{"compound": "In2NiY6", "space_group": "P-62m, hexagonal", "system": "neutral interstitial Y, 27-atom cell", "method": "vdW-DF3-opt1", "D(E) averaged from about 0.4 eV below to about 0.4 eV above E_F [states/eV per atom]": 1.231}
{"compound": "VZr2N3", "space_group": "Immm, orthorhombic", "method": "MACE-MPA-0 (machine-learned potential)", "heat of formation [eV atom⁻¹]": -1.45}
{"compound": "AgCuIn2S4", "space_group": "I-42m", "system": "(100) surface, 14.1 Å film", "method": "PBEsol", "ionization energy [eV]": 5.88}
{"compound": "GaZn3Pt4Ca2", "space_group": "P-4m2, tetragonal", "system": "neutral Pt vacancy (site 2 of 3), 30-atom cell", "method": "r²SCAN", "D(E) averaged from about 0.4 eV below to about 0.4 eV above E_F [states/eV per atom]": 0.335}
{"compound": "Sc2NiAg", "space_group": "P4/mmm", "method": "PBEsol", "cell volume per atom [Å³/atom]": 17.3}
{"compound": "BaAl2S4", "space_group": "I422", "system": "(100) surface, 3.8 Å film", "method": "PBEsol", "ionization energy [eV]": 5.89}
{"compound": "PdRu3Zr2Si3", "space_group": "Amm2, orthorhombic", "method": "r²SCAN", "cell volume per atom [Å³/atom]": 15.2}
{"compound": "B2 TiRu", "space_group": "Pm-3m", "method": "PBEsol+DMFT", "largest paramagnetic-state d-shell local moment at long times [Bohr magnetons]": 0.052, "largest instantaneous d-shell magnetic moment [Bohr magnetons]": 1.556}
{"compound": "Ag3CaSr2", "space_group": "P-3m1, trigonal", "system": "(10-10)-oriented surface, 4.6 Å film", "method": "HSE06", "work function φ [eV]": 2.49}
{"compound": "Sn6AsTe3S2", "space_group": "C2/m, monoclinic", "system": "(010)-oriented surface, 12.7 Å film", "method": "MACE-MPA-0 (machine-learned potential)", "surface energy per unit area [J m-2]": 0.17}
{"compound": "ZnBr2", "space_group": "I-42d, tetragonal", "system": "(110)-oriented surface, 10.2 Å film", "method": "PBEsol", "ionization energy [eV]": 7.07}
{"compound": "2H ε-GaSe", "system": "B substitutional on Se (site 1 of 2), 1 in 16", "method": "rVV10", "remark": "doubtful", "net spin magnetization integrated over the cell [Bohr magnetons]": 0.997}
{"compound": "AlPSiS", "system": "neutral Si-on-Al antisite defect in a sheet, 48-atom cell, from the pure elements", "method": "PET-OMat-S (machine-learned potential)", "defect formation enthalpy ΔH_f [eV]": 1.83}
{"compound": "Sc5Si2As", "space_group": "Fmmm, orthorhombic", "system": "neutral As vacancy, 32-atom cell", "method": "r²SCAN", "mean radial displacement of the defect's first coordination shell (positive outward) [Å]": 0.023, "maximum change in position of a host atom [Å]": 0.546}
{"compound": "InSc2YC", "space_group": "P4/mmm, tetragonal", "method": "HSEsol", "incompressibility [GPa]": 102}
{"compound": "La3Pt4Zn4", "space_group": "C2/m", "system": "Ni substituting for Zn, 1 in 12", "method": "HSEsol", "D(E) averaged from about 0.4 eV below to about 0.4 eV above E_F [states/eV per atom]": 0.417}